First-principles data

When tin silicide (SnSi2) (Cm) is calculated with GGA-PBEsol, the mean distance from Sn to its 4 nearest neighbours is 2.602 Å. When ordered Ga0.5Al0.5Sb(11-20) (R3m) (8.7 Å film) is calculated with SCAN (remark: doubtful: it includes the strain energy of another functional's geometry), the surface energy is 0.63 J/m². We ran GGA-PBEsol on a (001)-oriented surface of Ir-Pt compound IrPt4 (I4/m) (7.9 Å film) and found that its density of states within about 0.2 eV of the Fermi level is 1.576 states/eV per atom. When Ti2N2O(110) (Cmc21) (15.6 Å film) is calculated with GGA-PBE (remark: doubtful: the cells may differ in a second way, such as a distortion that only some of them made, so their differences needn't come from the stated change), the electron affinity is 2.82 eV. When AlGaIn2Sb2As2 (Pmm2) is calculated with GGA-PBE, the highest zone-centre vibration of the computed cell is 307.9 cm⁻¹. We ran GGA-PBE on barium strontium titanium oxide (BaSrTiO4) (I4mm) (remark: doubtful: it includes the strain energy of another functional's geometry) and found that its formation energy is -2.98 eV per atom. As measured, BaSrTiO4 (phase not stated) has a formation enthalpy of -2276.1 kJ/mol. We ran r²SCAN on lithium strontium germanide (LiSr2Ge3) (Pnnm) and found that its density of states within about 0.4 eV of the Fermi level is 0.204 states/eV per atom. When the (100) surface of AuPb2Sn2 (Aea2) (10.4 Å film) is calculated with GGA-PBEsol, the surface energy is 0.64 J/m². When MgTiO3 (C2/m) is calculated with GGA-PBE, the lowest optical phonon at the zone centre (negative if imaginary) is 109.7 cm⁻¹, the mean electronic relative permittivity is 3.897 and the long-wavelength refractive index (mean over directions) is 1.974. Measurements on MgTiO3 (geikielite (hexagonal), R-3) find a refractive index of 2.19 (mean index). When hcp iridium(11-20) (P63/mmc) (8.3 Å film) is calculated with GGA-PBE, the mean distance to the nearest neighbour is 2.609 Å, the distance between the film's outermost nuclei is 6.564 Å and the shortest distance between two atoms is 2.598 Å. We ran GGA-PBEsol on a (110)-oriented surface of K-Hg compound KHg2 (Imma) (6.5 Å film) (remark: doubtful) and found that its work function is 2.84 eV. When the (110) surface of 3C-SiC (F-43m) (9.2 Å film, hydrogen-capped) is calculated with rVV10, the calculated band gap is 2.20 eV. Experiment gives bulk SiC (β (cubic, diamond-type), F-43m) a band gap of 2.2 eV.